Calculated properties

We ran DFT-r2SCAN on tetragonal zirconium selenide (ZrSe) (P4/nmm, tetragonal) and found that its formation energy per atom is -1.40 eV atom⁻¹. When cubic Ba24W7TeO48 (Fm-3m, cubic) is calculated with DFT-HSE06, the magnetic moment is 0.00 μB/atom. When tetragonal Sc2AgAl intermetallic (P4/mmm, tetragonal) is calculated with DFT-r2SCAN, the rigidity modulus is 40 GPa and the modulus of elasticity in tension is 105 GPa. We ran DFT-r2SCAN on a dilute Ca solute in Hf6CN5 (C2/m) and found that its solution energy of Ca on the Hf site is -1.37 eV, its E_sol(Ca_Hf) at the solubility limit is 0.37 eV and its misfit volume of substitutional calcium on the hafnium sublattice is 3.5 Å3.